Simulation summary

## ordered Sn0.5Ge0.5S0.25Te0.75 [R3m, #160], (0001) biaxial strain, ε = +1.5%
DFT-r2SCAN results
remark: without LO-TO splitting
highest-frequency Γ mode without LO–TO splitting: 204 cm^-1